First-principles data

PBEsol predicts that ZnCdSeTe in #156 (remark: doubtful) has a mean electronic relative permittivity of 8.524 and a long-wavelength refractive index (mean over directions) of 2.920.

PBE predicts that ordered Si₀.₅Ge₀.₅ in #160 (remark: doubtful) has a mean electronic relative permittivity of 14.85 and a long-wavelength refractive index (mean over directions) of 3.854.

PBEsol predicts that BeCdSeTe in #156 (remark: doubtful) has a mean electronic relative permittivity of 7.419 and a long-wavelength refractive index (mean over directions) of 2.724.

PBE gives ordered In₀.₅Al₀.₅N in #156 (remark: doubtful) a mean electronic relative permittivity of 6.378 and a long-wavelength refractive index (mean over directions) of 2.525.

PBEsol gives Al₄PAs₂Sb in #121 (remark: doubtful) a mean electronic relative permittivity of 10.08 and a long-wavelength refractive index (mean over directions) of 3.175.

PBEsol predicts that Al₅NP₃As in #44 (remark: doubtful) has a mean electronic relative permittivity of 8.857 and a long-wavelength refractive index (mean over directions) of 2.976.

PBE gives Cd₂BeSSe₂ in #119 (remark: doubtful) a mean electronic relative permittivity of 6.674 and a long-wavelength refractive index (mean over directions) of 2.583.

LDA predicts that zinc-blende BP in F-43m has a mean electronic relative permittivity of 9.195, a long-wavelength refractive index (mean over directions) of 3.032 and a birefringence (extraordinary less ordinary index) of 0.000. Measurements on it find an electronic permittivity of 8.2 (zinc-blende) and a refractive index of 3.

PBEsol predicts that CuGaW₂O₈ in #3 (remark: doubtful) has a mean electronic relative permittivity of 10.43 and a long-wavelength refractive index (mean over directions) of 3.229.

PBEsol gives CdZnSSe in #26 ([010] axis strained by +2.4%, remaining dimensions unchanged) (remark: doubtful) a mean electronic relative permittivity of 7.052 and a long-wavelength refractive index (mean over directions) of 2.655.

PBE predicts that wurtzite AlN in P63mc has a mean electronic relative permittivity of 4.542. Experiment gives it an electronic permittivity of 4.6.

PBEsol gives Cu2InGaO4 in P2/m (remark: doubtful) a mean electronic relative permittivity of 5.712 and a long-wavelength refractive index (mean over directions) of 2.390.

PBEsol gives InGa₃Al₂P₆ in #115 (-1% isotropic strain within the (110) plane) (remark: doubtful) a mean electronic relative permittivity of 9.967 and a long-wavelength refractive index (mean over directions) of 3.157.

PBEsol gives zinc blende AgI (initial structure: zinc blende) (remark: doubtful) a mean electronic relative permittivity of 5.553 and a long-wavelength refractive index (mean over directions) of 2.357. In experiments on AgI (F-43m), the electronic permittivity is 4.72 (zinc blende) and the refractive index is 2.22 (sphalerite, at 589 nm).

RPBE predicts that orthorhombic MgSiN₂ in #33 has a mean electronic relative permittivity of 4.298.

LDA predicts that rock salt MgSe has a mean electronic relative permittivity of 6.641, a long-wavelength refractive index (mean over directions) of 2.577 and a birefringence (extraordinary less ordinary index) of 0.000. When it is measured, the electronic permittivity is 5.95 (rock-salt) and the refractive index is 2.44 (rock salt, at 589 nm).